Computed values

When Sc<sub>3</sub>AuIn<sub>2</sub> intermetallic (P4/mmm) is calculated with PBEsol, the bulk modulus B is 82 GPa.

We ran PET-OMAD-S (machine-learned potential) on Hg4SeTe3 (R3m) and found that its bulk modulus B is 43 GPa.

When TlK4CuO2S (P4/mmm) is calculated with HISS+SOC, the bulk modulus B is 30 GPa.

We ran HSE06 on Zr<sub>8</sub>CN (Fm-3m) and found that its bulk modulus B is 137 GPa.

When HfSiP<sub>2</sub> (Pm) is calculated with PET-OMAD-S (machine-learned potential), the bulk modulus B is 124 GPa.

When ZrRu<sub>2</sub>Si<sub>2</sub> (zirconium ruthenium silicide) (I4/mmm) is calculated with PBEsol, the bulk modulus B is 203 GPa.

We ran PET-OMAD-S (machine-learned potential) on ordered YSc<sub>0.5</sub>In<sub>0.5</sub>N<sub>2</sub> (I4/mmm) and found that its bulk modulus B is 162 GPa.

When NiCuZnAl intermetallic (F-43m) is calculated with PET-OMat-S (machine-learned potential), the bulk modulus B is 135 GPa.

When Ba<sub>2</sub>CaO<sub>3</sub> (barium calcium oxide) (Immm) is calculated with PBEsol, the bulk modulus B is 82 GPa.

When ScTiFe<sub>3</sub>Re intermetallic (R3m) is calculated with MACE-MPA-0 (machine-learned potential) (remark: not the ground state), the bulk modulus B is 162 GPa.

We ran PBEsol on CaZn<sub>4</sub>Si<sub>3</sub> (calcium zinc silicide) (P4/mmm) and found that its bulk modulus B is 80 GPa.

When ordered BaRh<sub>2</sub>GeAs<sub>0.5</sub>P<sub>0.5</sub> (Amm2) is calculated with PBEsol, the bulk modulus B is 82 GPa.